Calculated properties

Q: What does hybrid DFT (HSE06) give for Ni7Pd2 [No. 189] (remark: doubtful: the cell isn't fully relaxed)?
A: The formation enthalpy is -0.04 eV/atom.

Task: estimate the vdW-DF3-opt1 result for Mo2WSi3C6 [No. 156].
Answer: formation enthalpy 0.13 eV/atom

Q: What does optPBE-vdW give for Ba2Zn7Ge [P-4m2]?
A: The formation enthalpy is -0.28 eV/atom.

Task: estimate the MACE-MPA-0 (machine-learned potential) result for Ge2Bi2Se5 [Cm].
Answer: formation enthalpy -0.28 eV/atom

Task: estimate the hybrid DFT (HSE06) result for Rb2NbVS4 [No. 187] (remark: doubtful: it includes the strain energy of another functional's geometry).
Answer: formation enthalpy -1.12 eV/atom

Q: What does DFT (r2SCAN) give for Zn5SnSe4Te2 [No. 25]?
A: The formation enthalpy is -0.17 eV/atom.

Q: What does PET-OMat-S (machine-learned potential) give for GeC2P4 [No. 224]?
A: The formation enthalpy is 1.33 eV/atom.

Q: What does optB86b-vdW give for LuAgP2 [No. 129] (remark: doubtful: it includes the strain energy of another functional's geometry)?
A: The formation enthalpy is -0.71 eV/atom.

Task: estimate the hybrid DFT (HSE06) result for TaMoSi2C4 [No. 156] (remark: doubtful: it includes the strain energy of another functional's geometry).
Answer: formation enthalpy 0.12 eV/atom

Task: estimate the hybrid DFT (HSE06) result for In4SSe5 [No. 12] (remark: doubtful: it includes the strain energy of another functional's geometry).
Answer: formation enthalpy -0.54 eV/atom

Task: estimate the DFT (r2SCAN) result for MnAu2Ga [Pmmm].
Answer: formation enthalpy -0.22 eV/atom

Q: What does DFT-PBEsol give for Sc6RuSe2 [No. 189]?
A: The formation enthalpy is -0.88 eV/atom.

Task: estimate the hybrid DFT (HSE06) result for Lu2SnSe [No. 166].
Answer: formation enthalpy -1.24 eV/atom

Task: estimate the optPBE-vdW result for Ba3Al2GeSi [No. 12].
Answer: formation enthalpy -0.51 eV/atom

Task: estimate the vdW-DF2 result for BiSb3As4Te4 [No. 8].
Answer: formation enthalpy 0.00 eV/atom

Task: estimate the MS2 result for Fe4SiGe3 [Im-3m] (remark: doubtful: it includes the strain energy of another functional's geometry).
Answer: formation enthalpy -0.11 eV/atom

Task: estimate the MACE-MPA-0 (machine-learned potential) result for Pt3Co4Ni [No. 6].
Answer: formation enthalpy -0.05 eV/atom

Q: What does DFT-PBEsol give for Zr5Bi [No. 65]?
A: The formation enthalpy is -0.18 eV/atom.

Task: estimate the DFT-PBEsol result for TaNb3C2N2 [No. 156].
Answer: formation enthalpy -0.80 eV/atom

Task: estimate the hybrid DFT (HSE06) result for CuCd2ScTe4 [No. 39].
Answer: formation enthalpy -0.70 eV/atom

Q: What does MACE-MPA-0 (machine-learned potential) give for TaNbMo14 [Cmmm]?
A: The formation enthalpy is -0.05 eV/atom.

Q: What does DFT (r2SCAN) give for ScPdGa [No. 62]?
A: The formation enthalpy is -0.92 eV/atom.

Q: What does DFT (r2SCAN) give for Ti3MoCo2 [No. 164]?
A: The formation enthalpy is -0.28 eV/atom.

Task: estimate the DFT (r2SCAN) result for In2AlN2As [No. 156].
Answer: formation enthalpy -0.28 eV/atom

Task: estimate the PET-MAD-S 1.6 (machine-learned potential) result for Mg3Hg2Se5 [No. 119].
Answer: formation enthalpy -0.98 eV/atom

Q: What does TM give for MnCo7 [No. 187] (remark: doubtful: it includes the strain energy of another functional's geometry)?
A: The formation enthalpy is 0.09 eV/atom.

Q: What does SCAN give for strontium orthogermanate (Sr2GeO4) [No. 40] (remark: doubtful: it includes the strain energy of another functional's geometry)?
A: The formation enthalpy is -2.72 eV/atom.

Q: What does MACE-MPA-0 (machine-learned potential) give for VNi5 [No. 12]?
A: The formation enthalpy is -0.16 eV/atom.

Q: What does DFT-PBEsol give for Zr2RhCo [R-3m]?
A: The formation enthalpy is -0.51 eV/atom.

Task: estimate the DFT (LDA) result for Ti2ZrRuN4 [No. 187] (remark: doubtful: it includes the strain energy of another functional's geometry).
Answer: formation enthalpy -1.22 eV/atom

Q: What does rev-vdW-DF2 give for WTaSe4 [Cmm2]?
A: The formation enthalpy is -0.66 eV/atom.

Q: What does DFT (r2SCAN) give for Hf5Mn4Fe [No. 123] (remark: doubtful)?
A: The formation enthalpy is -0.04 eV/atom.